Computed values

With r2SCAN ΔSCF on r2SCAN+rVV10 geometries, we obtain for an F atom (bonded to Xe, and to Hf of the surface) of intact adsorbed XeF2 on clean (001) face of HfO₂ in the monoclinic phase (surface concentration Γ = 0.95 nm⁻²) (remark: not checked against measurements; the surface is metastable, as it has a lower form; at best metastable, as a reacted form is lower; less sure, as electrons probably drifted into a level that the hole pulls down) a F 1s core-level shift (CLS) from the line of F bound to Xe in gas-phase XeF₂ of -0.24 eV and a final-state contribution to the F 1s core-level shift relative to F bonded to Xe in gas-phase XeF₂ of -1.68 eV.